GaCuPd$_2$ (P4/mmm)
functional: AM05
N(E) within ~0.2 eV of E$_F$: 0.182 states/eV per atom
average band velocity magnitude at E$_F$: 6.201 10⁵ m/s

Cu$_4$Mo (I4/mmm)
functional: HSE06 hybrid DFT
N(E) within ~0.2 eV of E$_F$: 0.333 states/eV per atom